At the vdW-DF3-opt2 level, MgCd2HgS4 [I-42m] (+0.8% uniaxial strain along [100]) shows a mean electron mass of 0.13 m_e. At the PBEsol level, Mg3HgSe2Te2 [Amm2] shows a mean electron mass of 0.10 m_e. According to r²SCAN, trigonal CsScMnI6 [P312] has a mean electron mass of 1.83 m_e. At the PBEsol level, monoclinic Mg2Pb2S2TeSe [Pm] shows a mean electron mass of 0.53 m_e. At the rVV10 level, Ca2CrO3Br [P4/nmm] (remark: not the ground state; doubtful) shows a mean electron mass of 1.37 m_e. According to BEEF-vdW, Mg2Al2CdS6 [C2/m] has a mean electron mass of 0.39 m_e. According to HSE06, cubic ordered Si0.5Sn0.5 [F-43m] (+1.5% biaxial strain in the (111) plane) has a mean electron mass of 0.14 m_e. At the r2SCAN+D3(BJ) level, trigonal CaMn2O8 [P-3m1] shows a mean electron mass of 1.79 m_e. At the LDA level, rhombohedral AgTePSe [R3m] (remark: doubtful: the gap is so narrow that the bands may be inverted) shows a mean electron mass of 0.06 m_e. According to PBEsol, Zn3Ga2Se6 [R3] (+1% biaxial strain in the (10-10) plane) has a mean electron mass of 0.13 m_e. At the r²SCAN level, monoclinic Lu2OS2 [P21/c] (at 7.5 GPa) (remark: doubtful) shows a mean electron mass of 1.55 m_e. At the r²SCAN level, K2O [P42/mnm] shows a mean electron mass of 0.42 m_e. At the OFR2 level, tetragonal Cs2TiClBr5 [I4mm] (remark: doubtful) shows a mean electron mass of 2.05 m_e. At the LDA level, tetragonal XeF2 [I4/mmm] shows a mean electron mass of 1.06 m_e. At the PBEsol level, triclinic K2H4CoS2O10 [P-1] (remark: doubtful) shows a mean electron mass of 6.35 m_e. At the PBEsol level, orthorhombic AgAuAl2S4 [P2221] (on the lattice of AgAuGa2S4) shows a mean electron mass of 0.18 m_e.